Q: What does r2SCAN meta-GGA give for tetragonal Ac₄GeSe₃ (I4/mmm, no. 139)?
A: The energy of formation is -1.9 eV/atom.

Q: What does G₀W₀@r2SCAN give for MnP-type NiSi (Pnma)?
A: The lifetime of electrons at 2 eV by G0W0 is 9.7 fs, the inelastic mean free path of electrons at 2 eV by G0W0 is 7.2 nm, the inelastic mean free path of electrons at 5 eV by G0W0 is 2.2 nm, the lifetime of holes at 2 eV by G0W0 is 11.7 fs and the inelastic mean free path of holes at 2 eV by G0W0 is 1.8 nm.

Q: What does r2SCAN meta-GGA give for orthorhombic AgNa₃ (Pmmn, no. 59)?
A: The calculated band gap is 0.0 eV.

Task: estimate the r2SCAN meta-GGA result for the (015) orthorhombic Si₃Y₂ surface (Imm2, no. 44).
Answer: surface energy 1.0 J/m2

Task: estimate the r2SCAN meta-GGA result for the (101) orthorhombic HfO₃Sr surface (Pnma, no. 62).
Answer: surface energy 1.3 J/m2

Q: What does r2SCAN+U+rVV10 give for hexagonal Br₃Mo (P6₃/mcm, no. 193)?
A: The shear modulus is 6 GPa and the Young's modulus is 16 GPa.

Q: What does HSE06 hybrid DFT give for tetragonal AsGaGe₂ (I4̄2d, no. 122)?
A: The calculated least direct gap is 0.64 eV.

Q: What does DD-r2SCANH with spin-orbit coupling give for orthorhombic In₄S₅Se (Pmmn, no. 59)?
A: The excess of the least direct gap over the band gap by DD-r2SCANH is 0.00 eV.

Task: estimate the r2SCAN+U result for the (201̄) monoclinic ClSSr surface (C2/m, no. 12).
Answer: ionization energy 5.6 eV

Task: estimate the r2SCAN meta-GGA result for Cu3Ta7O19 (P63/m).
Answer: electronic permittivity by r2SCAN 6.06

Q: What does r2SCAN+rVV10 give for Ca2CuZn2P3 (P63/mmc)?
A: The largest acousto-optic figure of merit for longitudinal sound is 5.44 10⁻¹⁵ s³/kg, the largest Brillouin figure n⁷p²/ρv is 510 10⁻⁹ m² s/kg, the change of the mean refractive index with pressure is 3.50 10⁻³ per GPa and the largest stress-optic coefficient is 16.99 per TPa.

Task: estimate the r2SCAN+U result for cubic Fe₂O₃ (Ia3̄, no. 206).
Answer: energy of formation -1.7 eV/atom
When Fe2O3 (haematite, R-3c) is measured, the formation enthalpy is -824.2 kJ/mol (298.15 K).